{"formula": "indium manganese zirconium sulfide In2MnZr2S6", "sg": "C2/m", "case": "(010)-oriented surface, thickness t = 10.9 Å", "xc": "PBEsol", "remark": "not the ground state", "magnetic moment [μ_B/atom]": 0.5}
{"formula": "α-quartz GeO2", "sg": "P3121", "case": "Te substituting for Ge, 1 in 9", "xc": "HSE06", "remark": "doubtful: two programs disagree under PBEsol", "substitutional energy [eV]": 3.2}
{"formula": "A15 PtV3", "case": "vanadium-site Mo, sublattice concentration 1/24", "xc": "r2SCAN+SOC", "remark": "doubtful: it includes the strain energy of another functional's geometry", "substitutional energy [eV]": 0.6}
{"formula": "As2BGa", "sg": "I-42d", "case": "neutral vacancy on the As sublattice, supercell size: 64 atoms", "xc": "HSE06", "calculated max. energy gap near EF [eV]": 1.220, "calculated gap between the highest occupied and lowest unoccupied levels [eV]": 0.000}
{"formula": "ordered Ta0.5Nb0.5W3(010)", "sg": "Imm2", "case": "thickness t = 11.2 Å", "xc": "HSE06", "calculated VBM–CBM gap [eV]": 0.0}
{"formula": "NbVB", "sg": "I4/mmm", "case": "neutral Nb vacancy, 30-atom cell, from the pure elements", "xc": "r2SCAN+SOC", "formation energy E_f [eV]": 6.0}
{"formula": "Ba2Sr6Au intermetallic", "sg": "Fm-3m", "xc": "r2SCAN+SOC", "volume per atom [Å³/atom]": 54}
{"formula": "AsNaSSe", "sg": "Cc", "case": "Na-site Rb, sublattice concentration 1/8", "xc": "MACE-MPA-0+D3(BJ) (machine-learned potential)", "substitutional energy [eV]": 0.4}
{"formula": "Ta4Cu3", "sg": "P6/mmm", "xc": "EAM (force field)", "K0 [GPa]": 123}
{"formula": "Cs2S3TeY2(11-20)", "sg": "P3m1", "case": "thickness t = 4.1 Å", "xc": "PBEsol", "E_vac − E_CBM [eV]": 2.4}
{"formula": "CdS2Se3Zn4(11-20)", "sg": "R3m", "case": "thickness t = 4.0 Å", "xc": "HSE06", "mean nearest-neighbour distance [Å]": 2.334, "distance between the top and bottom atomic planes of the slab [Å]": 2.468, "shortest interatomic distance [Å]": 2.257}
{"formula": "Co (cobalt metal)", "sg": "Fm-3m", "measured": "saturation moment per atom 1.751 μB (fcc, extrapolated from measurements above the hcp-fcc transformation)", "xc": "HSE06", "magnetic moment [μ_B/atom]": 1.8}
{"formula": "Ca2NH (dicalcium nitride hydride)", "sg": "R-3m", "case": "neutral vacancy on the H sublattice, supercell size: 28 atoms", "xc": "PBEsol", "total magnetic moment per cell [Bohr magnetons]": 1, "maximum spin magnetic moment on a single atom [Bohr magnetons]": 0.020}
{"formula": "Sc2MnC2", "sg": "C2/m", "xc": "r²SCAN", "ΔHf [eV/atom]": -0.5}
{"formula": "AlBInP3", "sg": "P3m1", "case": "P-site Ge (next to 1 B), sublattice concentration 1/27", "xc": "HSE06", "calculated max. energy gap near EF [eV]": 0.904, "calculated gap between the highest occupied and lowest unoccupied levels [eV]": 0.000}
{"formula": "Sr2Ta2O7 (strontium pyrotantalate)", "sg": "Cmcm", "measured": "band gap 4.55 eV (powder)", "xc": "r²SCAN", "calculated max. energy gap near EF [eV]": 3.477, "calculated gap between the highest occupied and lowest unoccupied levels [eV]": 3.477}